Crystal & Space group & Case & Functional & Result & experiment \\
\hline
CaY$_{3}$Sc$_{4}$Te$_{8}$ & R-3m & - & r²SCAN & width of the photon-energy interval showing hyperbolic behaviour 0.00 eV; chroma in the L*a*b* color space 37; L* 42; a* value 33; colour coordinate b* -16; smallest eigenvalue of the plasma frequency tensor 4.03 eV & - \\
LuVRu$_{2}$ & Fm-3m & - & HSE & V/N 16 Å3/atom & - \\
HgSe$_{2}$ & Pa-3 & (100) facet & r2SCAN+rVV10 & surface energy 0.3 J/m2 & - \\
Co$_{21}$Ge$_{2}$B$_{6}$ & Fm-3m & - & r²SCAN & maximum local moment m$_{max}$ 2.09 μB; saturation magnetic polarisation J$_{s}$ 1.03 T; unsigned degree of spin polarisation at E$_{F}$ 48 %; min(E$_{non}$-FM) − E$_{FM}$ 26 meV per magnetic atom & saturation moment per atom 0.406 μB (Cr23C6 type) \\
ScVC$_{2}$ & R-3m & - & r²SCAN & incompressibility 236 GPa & - \\
ScTeCl & Pmmn & - & optB86b-vdW & heat of formation -1.7 eV per atom & - \\
RaSiO$_{3}$ & P6$_{3}$/mmc & - & HSE & theoretical E$_{gap}$ 6.3 eV & - \\
Li$_{3}$Ti$_{4}$PdPt$_{3}$In$_{3}$Sn & Cm & - & r2SCAN+rVV10 & ρ$_{calc}$ 9.19 g/cm3; decomposition energy ΔE$_{d}$ (compound minus competing phases) 12 meV atom⁻¹; cohesion energy 4.63 eV per atom & - \\